## non-crystalline Al2O3 carrying 7.2 fluorine atoms per nm² of surface, surface Al atom (bonded to F and 4 O, and to S of the adsorbate; 1.8 Å below the adsorbate-free surface's top heavy atom) beside intact adsorbed H2S, areal coverage of 0.90 per square nanometer
HSE06 ΔSCF on r2SCAN+rVV10 geometries results
remark: its lab check passed, but had no case like this; one small patch, and a learned potential made the glass; the surface is metastable, as it has a lower form; a bond of the surface opens
core-level Al 2p3/2 binding-energy shift (relative to the substrate's own line): 0.54 eV

## bare AlN(10-10), surface Al atom (bonded to 3 N, and to N of the adsorbate; 0.1 Å above the adsorbate-free surface's top heavy atom) beside intact adsorbed SiMe3(NMe2), coverage 1.08 per nm²
PBEsol ΔSCF on r2SCAN+rVV10 geometries results
remark: its lab check passed, but had no case like this; at best metastable, as a reacted form is lower
core-level Al 2p3/2 binding-energy shift (relative to the substrate's own line): 0.36 eV

## pristine RuAl(110), surface Al atom (bonded to 6 Ru and 4 Al, and to W of the adsorbate; 0.1 Å below the adsorbate-free surface's top heavy atom; one of 2 alike) beside reacted WCl5 (split into Cl3W (on Al and Ru) and 2 × Cl (on Al and Ru)), areal coverage of 1.00 per square nanometer
PBEsol ΔSCF on r2SCAN+rVV10 geometries results
remark: its lab check passed, but had no case like this; other products may be lower
core-level Al 2p3/2 binding-energy shift (relative to the substrate's own line): 0.32 eV

## pristine NiAl(110), surface Al atom (bonded to 6 Ni and 2 Al, and to N of the adsorbate; 0.6 Å above the adsorbate-free surface's top heavy atom) beside intact adsorbed HfCp(NMe2)3, areal coverage of 1.08 per square nanometer
PBEsol ΔSCF on r2SCAN+rVV10 geometries results
remark: its lab check passed, but had no case like this
core-level Al 2p3/2 binding-energy shift (relative to the substrate's own line): 0.31 eV

## silanol-terminated SiO2 (α-cristobalite, (101) face) with 4.9 single ≡Si–OH sites per nm², Al atom (in C4H10Al; bonded to 2 C, and to 2 O of the surface) of the adsorbed product of the step O-H* + AlEt3 → O-AlEt2* + C2H6, areal coverage of 0.61 per square nanometer
PBEsol ΔSCF on r2SCAN+rVV10 geometries results
remark: not checked against measurements; the product may have lower forms
core-level Al 2p3/2 binding-energy shift (relative to Al bonded to 3 C in gaseous AlEt3): -0.34 eV